Calculated properties

Crystal  Space group  System  Method  Remark  Result
dissociative electron ionisation of isolated Zn(SH) (products: Zn⁺, SH, 2 e⁻)  -  -  B2GP-PLYP-D3(BJ)//ωB97X-D3(BJ)  not checked against measurements  thermochemical threshold at 0 K 10.49 eV
4H-SiC  P63mc  B on Si's site next to interstitial H, 4H polytype, charge 0, on the Si site with 4 C at 1.89 to 1.90 Å  r2SCAN  such values missed their lab check  initial-state ΔEB(C 1s), defective minus perfect crystal, for a single atom 1.9 Å from the defect centre (lower signed value of 2 site types there) -0.02 eV; initial-state C 1s core-level binding energy shift relative to the pristine crystal, averaged over 3 atoms at 1.9 Å from the defect center (higher value of 2 inequivalent site types at that distance) 0.17 eV; Si 2p ΔBE (initial state, defective minus perfect crystal, 3-atom average at 2.9 Å from the defect center) -0.12 eV; Si 2p ΔBE (initial state, defective minus perfect crystal, 4-atom average at 3.0 Å from the defect center) 0.04 eV; Si 2p ΔBE (initial state, defective minus perfect crystal, 3-atom average at 3.3 Å from the defect center) 0.01 eV; C 1s ΔBE (initial state, defective minus perfect crystal, 2-atom average at 4.8 Å from the defect center) 0.07 eV
amorphous InGaZnO_x (In/Ga/Zn molar ratio 1/3/2)  -  O atom (bonded to 1 In, 1 Ga and 1 Zn; 3.24 Å from the defect) at an O vacancy holding one H (charge +1; as H on metal; the missing O was bonded to 1 In and 2 Ga; nearest metals Ga at 1.8 Å, In at 2.1 Å, Ga at 2.8 Å, Ga at 3.2 Å and Ga at 3.2 Å)  LAK on r2SCAN geometries  such values missed their lab check; a learned potential made the glass  C_Q(¹⁷O) 5.37 MHz
amorphous InGaZnO4 of low density (4.75 g/cm³)  -  Zn atom (bonded to 4 O; 3.82 Å from the defect) at an O vacancy (charge +2; the missing O was bonded to 2 In, 1 Ga and 1 Zn; nearest metals Ga at 2.1 Å, In at 2.2 Å, In at 2.7 Å, Zn at 2.9 Å and Ga at 3.1 Å)  LAK on r2SCAN geometries  such values missed their lab check; a learned potential made the glass; includes a lasting rearrangement of the glass; the sign means little, as η is near 1  zinc-67 quadrupolar coupling C_Q 30.3 MHz
the gas-phase dissociation GeCl2(OH2) → GeCl(OH2) + Cl  -  -  PBE0-D3(BJ)//ωB97X-D3(BJ)  not checked against measurements  dissociation energy at 0 K 4.17 eV
amorphous ternary oxide containing gallium and zinc in a mole ratio of 1 to 2  -  O atom (bonded to 2 Ga and 2 Zn; 3.03 Å from the defect) at an O vacancy holding one H (charge -1; as H on metal; the missing O was bonded to 2 Ga and 1 Zn; nearest metals Ga at 1.6 Å, Ga at 1.7 Å, Zn at 2.1 Å, Zn at 2.6 Å and Zn at 3.5 Å)  r2SCAN  not checked against measurements; a learned potential made the glass; metals trap two of the electrons, and in HSE06 such forms are almost never as stable as charge +1; without the cell's charged background, about 0.2 eV higher per unit of positive charge; with the core hole its sign may differ  O 1s binding energy shift in the initial-state approximation, relative to the O mean in the pristine film 0.35 eV; O 1s binding energy shift without final-state effects, relative to the same atom in the absence of the defect 0.10 eV
substitutional C_O defect at the (010) 180° domain wall of Pca2_1 Hf0.5Zr0.5O2  -  Pbca-like wall with tetragonal mode reversed and polar layers in registry, layered cation order along c, q = -2, defect at (0.25, 0.75, 0.25) in the nonpolar parent cell, 3-fold coordinated O site, one defect per 53 Å² of wall, wall motion with O passing through the cation plane  r2SCAN+rVV10  not checked against measurements  energy barrier for moving the defect-free domain wall over the same wall area 0.743 eV
clean ruthenium (0001) surface  -  reaction [C5H14NSi]* + Ru(EtCp)(NC4H4) → EtCp* + [C5H14NSi]Ru(NC4H4)* (Ru(EtCp)(NC4H4) = (ethylcyclopentadienyl)(pyrrolyl)ruthenium) at a full inhibitor layer of (dimethylamino)trimethylsilane (bound by SiMe3(NMe2) → SiC5H14N* + ½ H2; 1.9 per nm²), 1.57 nm² surface unit cell, gas-phase pressure of 10 Pa  transition-state theory on optB88-vdW//r2SCAN+rVV10  not checked against measurements; from a constrained structure, not a true saddle; with estimated vibrations  log k (base 10, k in s⁻¹) for the surface reaction from the adsorbed state at 250 °C -31.7
initially bare rutile TiO2(110), after adsorbing 3.5 HCl per nm²  -  reaction HCl(g) → HCl(surface, split or whole), 1.15 nm² cell  r2SCAN+rVV10  not checked against measurements; a rebuilt layer, which a real surface needn't reach; sensitive to the slab's thickness  average reaction energy from zero to this coverage -1.34 eV; average reaction energy from 2.6 per nm² to this coverage -1.19 eV
amorphous Al2O3 with 7.2 OH per nm²  -  reaction O-H* + MoCl5 → O-MoCl4* + HCl at a full inhibitor layer of butanoic acid (bound by nPrCOOH + OH* → C4H7O2* + H2O; 4.5 per nm²), less one molecule per cell,, 1.11 nm² cell  r2SCAN+rVV10  an unconfirmed saddle; one patch of a glass that a learned potential made; the reference layer relaxed to a lower form; the slab has a lower form  q_Bader of the reacting O atom at the transition state -1.07 e; q_Bader of the reacting H atom at the transition state 0.52 e; q_Bader of the reacting Mo atom at the transition state 2.20 e; q_Bader of the reacting Cl atom at the transition state -0.50 e
second intermediate in the aqueous cleavage of the Si-N bond of Si(OH)3-NHSiH3 (a cluster model of silicon nitride) by acid hydrolysis with H3O⁺  -  3 further explicit waters, etchant at 1 mol/L, associative path; at this point: adduct  ωB97M-V/SMD//B3LYP-D4  -  WBI of the Si–N bond to the leaving group 0.40; central Si atomic charge (IAO) 1.86 e; IAO-derived partial atomic charge on the N being displaced -0.94 e
2H-WS2  P63/mmc  interstitial Ti  DD-RSH-CAM  a lower state may be missing; a further charge may be stable; this method missed its lab check  highest stable charge state 2 e; minimum stable charge state 0.00 e
CHC(ads) → C2(ads) + H(ads) on Si-terminated RhSi(011) (MnP type, axes b < a < c)  -  -  r2SCAN+rVV10//rev-vdW-DF2  not checked against measurements  ΔE_rxn (species adsorbed separately) 0.84 eV
breaking of the Si-O bond in a cluster model of SiO2, SiF3-OSiH3, on reaction with OH⁻ in the aqueous phase  -  3 additional explicit water molecules, 1 M etchant, associative mechanism  LC-ωPBE-D3(BJ)/SMD//B3LYP-D4  this method missed its lab check  Gibbs free energy change at 25 °C on going from the separated reactants to transition state 4 (breaking of the Si-O bond) -23.9 kJ/mol; product-complex free energy at 25 °C, referenced to the free reactants -63.9 kJ/mol
In-substituted polar orthorhombic ZrO2 with In on 6.25% of cation sites and 1.56% of the O sites vacant to compensate it  -  stress-free, single Zr30In2O63 special quasirandom structure, collective polarization reversal through the nonpolar tetragonal intermediate  HSE06 on r2SCAN+rVV10 geometries  -  calculated band-gap energy (at the transition state) 4.99 eV
one Ru solute atom at a substitutional site 4.0 Å under the FM Co(0001) surface  -  -  rev-vdW-DF2  this method missed its lab check on pure metals  Ru-on-Co substitutional formation energy E_form with chemical potentials from the elemental solids (Co ferromagnetic) 0.77 eV
bare TiN(100) surface  -  reaction [C4H9S]* + RuO4 → [C4H9S]ORuO3* at a full inhibitor layer of butanethiol (bound by BuSH → C4H9S* + ½ H2; 5.6 per nm²), 1.78 nm² surface unit cell, gas-phase pressure of 10 Pa  transition-state theory on rev-vdW-DF2//r2SCAN+rVV10  not checked against measurements; from a constrained structure, not a true saddle; other bonds change too; the reference layer relaxed to a lower form; the top may be a constrained point on the way into the layer; with estimated vibrations  log10 of the reverse rate constant in s⁻¹ at 250 °C -11.7
cyclo[CH2CH2CH2CH2CHCH]* → cyclo[CH2CH2CH2CHCHCH]* + H* on C54-type TiSi2(111) with Si termination  -  -  optB88-vdW//rev-vdW-DF2  the same calculation in rev-vdW-DF2 missed its lab check  reaction barrier measured from the adsorbed reactant 1.04 eV; transition-state energy referenced to the vapour-phase reactant 0.19 eV
the reaction MoOCl* → MoO* + Cl* on Si-terminated tetragonal MoSi2(112)  -  -  harmonic transition-state theory on RPBE//rev-vdW-DF2  -  200 °C forward rate constant, log10(k/s⁻¹) 4.8; 300 °C forward rate constant, log10(k/s⁻¹) 6.1; 400 °C forward rate constant, log10(k/s⁻¹) 7.1; log10 of the reverse reaction rate per site in s⁻¹ at unit coverages and 300 °C 6.4
single-silanol-terminated (101) surface of α-cristobalite SiO2 with a hydroxyl density of 4.9 nm⁻²  -  etch step (*O)2GeF2 + HF(g) → (*O)GeF3 + *OH (HF breaking the Ge-O back bond; once the site has reacted with 1 HF; Ge in place of the reacting Si atom), 1.63 nm² supercell  r2SCAN+rVV10  this method missed its lab check on barriers  E(TS) − E(adsorbed reactants) 0.81 eV; TS energy relative to isolated reactants 0.11 eV; energy barrier for the reverse reaction 0.49 eV
amorphous In-Ga-Zn oxide (In:Ga:Zn = 2:1:1)  -  Zn atom (bonded to 4 O at 1.91 to 2.14 Å), defect-free, quenched sample 4  LAK on r2SCAN geometries  such values missed their lab check; a learned potential made the glass  zinc-67 quadrupolar coupling C_Q -24.4 MHz
gas-phase abstraction pathway from WOF4 + H to WOF3 + HF  -  -  transition-state theory with Eckart tunneling on ωB97M-V//ωB97X-D3(BJ)  not checked against measurements; strong spin-orbit coupling is left out  common logarithm of the limiting high-pressure reaction probability per collision at 100 °C -10.3; common logarithm of the limiting high-pressure reaction probability per collision at 200 °C -9.0; common logarithm of the limiting high-pressure reaction probability per collision at 300 °C -7.9; common logarithm of the limiting high-pressure reaction probability per collision at 400 °C -7.1
Cu_i in amorphous MgSiO3  -  charge state -1, ground-state site in each structural model, averaged over models  r2SCAN  this method missed its lab check; a learned potential made the glass  d_min(Cu–X), X = any neighbouring atom 2.26 Å
baddeleyite-type hafnia  -  Fe_i defect, under the most favourable growth conditions for the dopant, Δμ_Fe = 0 eV relative to the elemental phase  r2SCAN with HSE06 band edges  a lower state may be missing; not checked against measurements  defect formation energy at the valence band maximum (q = +3) -5.36 eV; defect formation energy at the valence band maximum (q = +2) -3.38 eV; defect formation energy at the valence band maximum (q = +1) -0.12 eV; defect formation energy at the valence band maximum (q = 0) 4.16 eV; defect formation energy at the valence band maximum (q = -1) 8.82 eV; defect formation energy at the valence band maximum (q = -2) 14.23 eV
reaction Al(iPr-amd)Cl* → AlCl* + iPr-amd* on Al/Co-terminated CoAl(110)  -  iPr-amd: N,N'-diisopropylacetamidinate  harmonic transition-state theory on RPBE//rev-vdW-DF2  -  log10 of the reverse reaction rate per site in s⁻¹ at unit coverages and 300 °C 10.6
hydroxylated m-ZrO2(-111) surface (4.5 bridging OH/nm²)  -  reaction O-H* + Ru(tmm)(CO)3 → O-Ru(CO)3(tmm·H)* (Ru(tmm)(CO)3 = tricarbonyl(trimethylenemethane)ruthenium), 1.33 nm² surface unit cell  optB88-vdW//r2SCAN+rVV10  not checked against measurements  reaction energy from the separated reactants to the adsorbed products -0.65 eV
the aqueous conversion of [Ga(C2H6O2)(H2O)4]³⁺ (octahedral, singlet, ligand bound by 2 alcohol OH, protonated at coordinated alcohol O ×2) to [Ga(C2H6O2)(H2O)5]³⁺ (octahedral, singlet, ligand bound by 1 alcohol OH, protonated at alcohol O and coordinated alcohol O)  -  balanced by liquid water; ligand, in any protonation state: ethylene glycol  LC-ωPBE-D3(BJ)/SMD//B3LYP-D4 with no outer waters  not checked against measurements  ΔG° at 25 °C -4.4 kJ/mol
F⁻-induced Si–C bond rupture in Si(CH2SiH3)F2-CH2SiH3 (a molecular model of SiC or SiCO) in aqueous media  -  3 additional explicit water molecules, 1 M etchant, associative mechanism  ωB97M-V/C-PCM//B3LYP-D4  this method missed its lab check; B3LYP-D4 and ωB97M-V disagree, so the saddle may be misplaced  Gibbs free energy barrier at 25 °C (largest rise from the reactants or any preceding minimum) 151.0 kJ/mol; log₁₀(k_TST/s⁻¹) per bond (25 °C, [etchant] = 1 M) -13.7
4H polytype of SiC (P6₃mc) with boron substituted for 2.08% of its carbon atoms (1.0×10²¹ dopants per cm³)  -  neutral impurity under periodic boundary conditions, cubic-like (k) site surrounded by 4 Si, site-symmetry group 3m, cell held at the undoped r2SCAN lattice, without spin-orbit coupling  LAK on r2SCAN geometries  not checked against measurements; another form is close in energy, and other methods may prefer it  B character of the CBM 0.5 %; CBM spin splitting (minority − majority) 0.001 eV
β-Si3N4  P63/m  interstitial O, charge -1, spin 1/2, about Cs symmetry, nucleus: Si with 4 N at 1.74 Å, 3.06 Å from the atom with the most spin  PBEsol on HSE06 geometries  this charge is never the stable one; the isotropic part lacks core polarization  ²⁹Si a_iso -1.54 MHz; anisotropic HF interaction constant b for ²⁹Si (defined by A∥ = a + 2b) -0.53 MHz
amorphous ternary oxide containing indium and gallium in a mole ratio of 3 to 1  -  O atom (bonded to 4 In at 2.15 to 2.36 Å), defect-free, melt-quenched sample 3  r2SCAN with semicore states  such values missed their lab check; a learned potential made the glass  C_Q(¹⁷O) 2.94 MHz
BaZrO3 with the perovskite structure  -  fully relaxed, I4/mcm, pseudocubic setting, a ≤ b ≤ c  PBEsol on r2SCAN+rVV10 geometries  this method missed its lab check; its symmetry isn't settled  optical relative permittivity parallel to a 4.93; ion-clamped dielectric constant along b 4.93; clamped-ion dielectric constant in the c direction 4.95